Calculated properties

* bare, unpassivated (001) surface of the C54 polymorph of TiSi2, N atom (in C6H18N3Ti; bonded to 2 C and Ti) of reacted TiCp(NMe2)3 (split into C6H18N3Ti (on Si and Ti) and C5H5 (on Ti)), coverage 0.64 per nm²: r²SCAN+rVV10 (remark: the thin slab distorts; the surface is metastable, as it has a lower form; other products may be lower) d(N–C) 1.45 Å, d(N–Ti) 1.98 Å, Δz above the uppermost heavy atom of the adsorbate-free surface 4.1 Å
* clean AlN(10-10) surface, N atom (bonded to 2 C and Si, and to Al of the surface) of intact adsorbed SiH3(NMe2), coverage 1.08 per nm²: r²SCAN+rVV10 (remark: at best metastable, as a reacted form is lower) d(N–C) 1.49 Å, d(N–Si) 1.99 Å, distance from adsorbate N to the bonded surface Al atom 2.13 Å, Δz above the uppermost heavy atom of the adsorbate-free surface 1.9 Å